Relaxed structures from a DFT study of amorphous Ta60N15O25; melt-quenched

They can include metastable forms, forms that only their symmetry keeps from distorting, and reference structures, such as a clean host or a free molecule. Many lattices were held, and may come from another functional. Learned potentials proposed many of the starting structures, and made any amorphous part.

A cell of the glass (21 N, 35 O and 84 Ta atoms), relaxed in PBEsol with its volume free:
140
Lattice="12.4503 0 0 0 12.4503 0 0 0 12.4503" pbc="T T T"
O 7.971 2.605 0.109
N 0.927 1.24 0.282
Ta 1.442 11.685 0.448
Ta 3.342 6.57 0.48
O 5.636 8.877 0.507
O 5.631 1.415 0.56
Ta 4.912 3.376 0.561
Ta 9.814 3.046 0.735
Ta 3.718 9.92 0.72
Ta 7.026 10.274 0.946
O 5.151 11.4 0.872
Ta 11.46 0.599 1.089
Ta 0.567 5.76 1.219
Ta 7.317 0.958 1.444
Ta 2.708 1.63 1.41
O 6.443 4.471 1.478
N 0.391 7.992 1.502
O 9.394 1.094 1.605
Ta 9.867 5.705 1.608
Ta 7.152 6.71 1.819
Ta 9.362 8.751 1.873
O 5.071 6.545 2.007
Ta 12.11 9.911 1.968
O 4.226 2.877 2.344
N 2.321 6.276 2.315
N 0.331 11.923 2.281
Ta 2.672 4.235 2.461
Ta 12.305 3.291 2.563
Ta 4.998 8.495 2.561
N 9.986 3.707 2.683
Ta 2.168 8.355 2.68
N 10.325 10.651 2.703
N 1.622 2.505 2.864
Ta 5.423 11.326 2.941
O 3.647 0.404 3.021
N 7.311 2.268 3.011
N 3.589 10.043 2.961
O 11.379 1.403 3.119
Ta 11.629 7.341 3.084
Ta 7.833 4.324 3.187
Ta 2.103 11.471 3.197
Ta 8.516 11.408 3.295
Ta 9.279 1.791 3.609
Ta 7.283 8.977 3.787
Ta 11.608 11.994 3.967
O 3.829 7.748 4.147
O 3.642 5.041 4.199
Ta 5.547 6.374 4.228
Ta 8.966 6.763 4.242
Ta 10.889 4.796 4.271
Ta 6.624 0.842 4.388
Ta 1.716 6.141 4.422
O 6.265 4.502 4.451
Ta 10.334 9.336 4.475
N 5.063 11.604 4.925
Ta 0.854 9.315 4.999
Ta 3.77 0.711 5.065
Ta 3.939 9.705 5.127
O 9.883 1.633 5.442
O 11.697 10.583 5.465
O 12.237 0.653 5.69
Ta 11.676 7.006 5.759
Ta 1.546 12.093 5.829
Ta 8.269 10.488 5.904
O 3.933 2.494 5.988
O 11.296 3.597 5.959
Ta 3.907 4.537 6.148
Ta 7.304 5.117 6.173
O 2.421 8.794 6.196
Ta 8.29 0.901 6.43
Ta 6.69 8.124 6.395
N 2.391 5.773 6.504
Ta 0.614 4.534 6.573
O 4.701 8.357 6.683
Ta 9.322 7.907 6.82
Ta 5.798 11.54 6.792
O 5.749 4.071 6.935
Ta 11.123 1.682 6.98
Ta 5.681 2.044 7.115
Ta 10.027 4.795 7.109
Ta 1.492 7.401 7.319
Ta 11.582 9.459 7.272
O 0.525 2.524 7.52
Ta 2.553 2.388 7.592
N 7.733 11.577 7.623
Ta 2.118 10.209 7.792
Ta 4.944 6.636 7.943
O 8.178 4.583 8.112
O 10.481 3.11 8.389
Ta 11.434 6.537 8.442
Ta 4.685 9.526 8.372
Ta 9.647 11.786 8.428
N 11.314 0.536 8.619
Ta 8.473 2.522 8.582
Ta 3.85 0.093 8.701
Ta 2.668 4.985 8.697
Ta 7.493 9.7 8.698
Ta 7.983 6.538 8.758
O 6.407 2.48 8.981
Ta 6.955 0.295 9.139
N 1.872 12.07 9.068
Ta 0.084 3.848 9.178
Ta 12.417 11.368 9.152
N 6.113 6.419 9.576
Ta 10.1 8.955 9.668
Ta 2.921 7.719 9.791
Ta 0.348 8.655 9.79
N 8.801 0.858 9.901
Ta 4.468 2.624 9.929
O 5.923 9.533 10.031
O 8.086 8.201 10.05
O 5.3 0.64 10.264
O 0.077 2.077 10.255
N 11.323 7.114 10.419
Ta 10.722 1.088 10.568
Ta 4.794 5.287 10.623
Ta 2.578 10.588 10.576
Ta 1.868 1.116 10.692
O 8.548 5.668 10.702
N 2.81 5.831 10.813
Ta 0.746 5.968 10.831
Ta 8.851 11.361 10.991
O 10.425 3.128 11.147
Ta 5.487 7.92 11.07
Ta 10.5 5.206 11.208
O 6.029 3.777 11.261
N 3.533 8.552 11.617
Ta 11.715 10.606 11.62
N 3.481 2.057 11.771
Ta 4.291 0.088 11.926
Ta 2.573 4.011 11.853
Ta 8.611 7.487 11.945
Ta 0.017 3.044 12.147
N 10.416 12.145 12.066
O 6.668 6.561 12.175
Ta 7.692 4.618 12.316
Ta 1.478 8.628 12.311
O 8.576 9.595 12.326
Ta 11.312 7.743 12.409
O 7.534 11.969 12.422

A cell of the glass (21 N, 35 O and 84 Ta atoms), relaxed in PBEsol with its volume free:
140
Lattice="12.5868 0 0 0 12.5868 0 0 0 12.5868" pbc="T T T"
Ta 3.367 0.666 0.131
Ta 12.439 4.763 0.077
Ta 0.462 8.881 0.051
O 3.618 9.128 0.056
O 1.658 12.097 0.098
Ta 2.237 3.236 0.161
Ta 6.555 0.855 0.293
Ta 11.025 7.233 0.404
O 9.801 8.939 0.642
Ta 9.799 1.11 0.71
Ta 12.313 11.721 0.769
O 4.735 6.989 1.131
Ta 12.208 1.961 1.239
Ta 10.127 4.089 1.157
N 1.491 4.74 1.41
O 8.153 4.888 1.369
Ta 6.404 5.991 1.591
O 7.36 7.67 1.599
O 6.777 11.814 1.567
Ta 1.21 6.732 1.734
Ta 2.598 9.376 1.713
O 10.317 11.795 1.686
N 0.659 10.098 1.811
Ta 7.543 2.845 1.862
N 3.486 0.714 2.13
O 3.846 10.727 2.173
O 0.427 0.364 2.346
Ta 4.782 2.347 2.289
Ta 8.948 8.462 2.318
Ta 5.074 12.11 2.517
Ta 8.48 12.379 2.596
Ta 3.01 4.393 2.816
Ta 0.133 4.071 2.911
Ta 3.786 7.165 2.909
Ta 1.974 1.689 2.997
Ta 11.146 6.578 3.134
O 8.337 10.174 3.158
N 10.67 4.465 3.29
N 9.062 6.801 3.329
Ta 12.44 9.105 3.454
Ta 11.303 12.558 3.465
Ta 10.055 2.407 3.555
Ta 8.522 4.804 3.594
O 5.282 0.983 4.002
Ta 5.563 4.707 3.994
O 11.186 10.613 3.975
O 5.319 8.216 4.076
O 5.67 10.947 4.076
N 7.697 0.093 4.345
Ta 7.111 2.163 4.326
Ta 6.87 9.348 4.378
O 2.85 0.641 4.585
Ta 1.27 6.478 4.599
N 3.614 4.255 4.815
O 0.191 0.087 4.937
O 3.199 7.007 4.886
Ta 4.121 2.248 5.214
Ta 1.564 3.723 5.17
Ta 11.376 4.819 5.354
Ta 9.106 6.869 5.369
N 0.378 9.442 5.367
Ta 6.282 12.14 5.647
Ta 9.189 0.344 5.718
O 5.441 5.995 5.675
Ta 11.853 1.839 5.81
N 8.135 8.563 5.776
Ta 4.692 8.046 6.027
Ta 11.58 11.213 5.968
Ta 1.82 0.376 6.182
Ta 9.245 3.238 6.222
Ta 11.783 7.807 6.341
Ta 7.135 5.02 6.371
O 1.19 7.328 6.522
O 3.325 9.352 6.476
Ta 3.624 5.167 6.584
N 0.133 3.647 6.652
O 10.595 9.652 6.769
N 7.953 11.502 6.751
Ta 6.82 2.168 6.992
Ta 1.387 9.462 7.047
Ta 6.879 9.643 7.075
O 0.638 11.456 7.207
O 3.178 11.919 7.207
Ta 0.789 5.482 7.598
O 4.037 6.899 7.564
Ta 2.007 2.733 7.722
Ta 10.028 5.819 7.745
Ta 9.204 8.46 7.702
Ta 4.568 0.925 7.838
Ta 4.475 10.471 7.968
Ta 9.601 11.219 8.011
Ta 11.358 3.509 8.213
N 0.026 8.718 8.248
O 6.4 5.347 8.337
Ta 12.389 0.643 8.408
Ta 9.586 1.395 8.444
Ta 4.979 3.698 8.351
Ta 6.935 12.196 8.51
N 7.322 8.232 8.609
Ta 8.235 4.043 8.839
Ta 5.342 7.713 8.884
O 2.401 10.11 8.912
O 1.898 6.425 9.027
Ta 2.472 12.28 9.161
Ta 11.24 7.693 9.355
N 1.434 1.617 9.488
Ta 6.429 2.077 9.958
Ta 3.018 4.997 10.047
Ta 0.524 9.686 10.013
Ta 6.699 9.837 9.979
O 0.588 11.821 9.955
N 8.7 2.302 10.095
Ta 0.658 3.539 10.136
Ta 8.275 7.218 10.126
Ta 3.404 2.097 10.245
Ta 6.157 5.314 10.436
O 4.436 6.511 10.392
Ta 5.002 12.159 10.531
Ta 3.653 9.523 10.586
N 8.221 5.202 10.716
Ta 10.392 5.284 10.727
Ta 0.743 6.5 10.732
Ta 11.114 12.035 10.655
Ta 8.407 0.294 10.854
N 1.813 8.371 11.024
Ta 10.799 2.365 11.07
O 8.122 9 11.112
N 10.061 7.272 11.164
Ta 10.127 9.402 11.234
O 5.367 10.342 11.344
Ta 0.88 0.908 11.383
N 5.016 1.474 11.481
O 9.379 11.288 11.496
N 11.956 10.412 11.734
Ta 8.203 3.392 11.769
N 0.221 2.764 12.021
O 3.442 4.931 12.132
Ta 5.008 3.42 12.323
O 6.02 5.199 12.434
Ta 3.13 7.152 12.362

A cell of the glass (21 N, 35 O and 84 Ta atoms), relaxed in PBEsol with its volume free:
140
Lattice="12.5624 0 0 0 12.5624 0 0 0 12.5624" pbc="T T T"
Ta 6.153 2.96 0.042
N 4.73 4.545 0.072
Ta 6.076 5.997 0.073
Ta 10.229 9.372 0.106
Ta 8.469 4.757 0.344
N 10.549 1.66 0.386
O 12.441 5.169 0.411
Ta 1.692 6.278 0.441
Ta 10.929 3.769 0.58
Ta 2.089 0.665 0.714
Ta 7.557 11.131 0.685
Ta 12.392 11.167 0.83
Ta 2.4 9.708 0.898
N 7.848 6.699 0.98
Ta 6.835 8.55 1.076
Ta 8.745 1.937 1.395
N 3.34 6.483 1.575
N 6.653 1.748 1.664
Ta 12.36 8.387 1.718
N 8.665 9.411 1.701
N 8.956 12.38 1.679
Ta 12.063 1.386 1.899
O 3.507 12.478 1.944
Ta 9.502 7.425 2.077
Ta 4.391 4.688 2.175
Ta 4.624 1.599 2.271
Ta 4.968 11.106 2.317
O 0.902 9.989 2.38
Ta 2.056 3.096 2.489
Ta 12.177 5.576 2.455
Ta 4.374 7.963 2.528
Ta 9.946 10.678 2.612
N 11.55 12.106 2.606
N 3.436 9.848 2.784
Ta 7.004 6.041 2.877
O 5.981 9.439 2.955
Ta 7.455 0.152 3.078
Ta 9.674 4.359 3.105
Ta 6.881 3.292 3.168
Ta 2.227 5.888 3.35
O 0.621 1.844 3.498
N 5.485 12.56 3.631
O 0.808 4.429 3.734
N 10.647 6.125 3.719
O 8.352 11.121 3.999
O 3.117 7.563 4.167
Ta 2.071 10.101 4.242
O 10.517 3.075 4.288
Ta 11.575 7.973 4.32
N 11.065 9.987 4.272
Ta 6.638 8.253 4.387
O 1.116 11.692 4.536
Ta 11.711 11.762 4.606
Ta 8.873 2.1 4.753
Ta 3.981 3.387 4.798
O 10.151 0.474 4.902
Ta 4.73 6.272 4.856
Ta 9.075 6.689 4.888
O 0.884 8.724 4.931
Ta 6.002 1.4 5.077
Ta 0.8 2.858 5.171
O 8.2 8.319 5.62
O 3.208 9.989 5.711
Ta 7.105 4.228 5.766
O 5.849 9.487 5.839
Ta 8.588 12.045 5.751
Ta 2.034 7.338 5.941
N 4.245 1.663 6.093
N 2.297 3.798 6.114
O 12.06 3.889 6.217
N 5.165 4.697 6.197
O 0.764 1.362 6.501
O 8.791 3.266 6.636
O 11.748 11.818 6.626
O 9.741 6.031 6.733
N 3.935 7.263 6.718
O 8.527 10.485 7.018
Ta 0.879 5.058 7.139
O 11.887 9.354 7.144
Ta 11.373 7.365 7.172
Ta 2.658 1.993 7.299
Ta 7.131 8.944 7.263
Ta 4.328 9.292 7.299
O 9.378 0.165 7.536
Ta 7.777 1.561 7.517
Ta 5.179 0.665 7.624
Ta 10.57 4.33 7.582
Ta 3.634 4.575 7.553
Ta 5.693 6.535 7.611
O 1.549 11.036 7.589
N 0.822 7.145 7.656
Ta 10.476 10.695 7.654
O 7.245 5.207 7.888
Ta 0.416 0.076 8.031
O 9.737 8.39 8.011
O 10.805 2.472 8.179
O 6.129 2.419 8.339
Ta 8.61 6.663 8.461
Ta 2.784 6.991 8.542
Ta 0.708 9.544 8.67
Ta 3.023 11.883 8.731
O 6.89 12.492 8.65
O 7.229 9.575 9.136
Ta 5.633 10.891 9.248
Ta 10.354 0.723 9.284
O 8.517 1.72 9.53
Ta 4.488 2.62 9.532
N 12.414 1.176 9.613
Ta 0.049 6.441 9.562
Ta 1.891 4.228 9.745
Ta 11.845 3.202 9.825
O 1.493 8.032 9.912
Ta 6.931 5.195 10.013
Ta 10.535 8.263 9.952
Ta 5.983 7.999 10.054
Ta 3.274 9.175 10.203
N 9.269 11.7 10.212
Ta 1.847 1.515 10.283
Ta 9.964 5.239 10.298
Ta 11.357 10.828 10.398
N 3.911 11.157 10.496
Ta 7.426 0.222 10.692
Ta 4.187 5.383 10.661
O 8.273 3.972 10.849
Ta 8.243 10.024 10.82
O 6.052 1.784 10.925
Ta 1.771 11.388 11.192
Ta 4.448 0.462 11.324
Ta 9.427 2.414 11.285
Ta 8.464 7.246 11.521
Ta 0.476 8.724 11.599
Ta 12.073 0.933 11.683
N 2.289 4.828 11.669
Ta 5.195 10.348 11.996
Ta 11.233 6.692 12.305
Ta 9.779 12.264 12.268
Ta 3.418 3.009 12.393
Ta 4.066 7.871 12.394
O 6.111 12.312 12.353
Ta 0.931 3.35 12.465
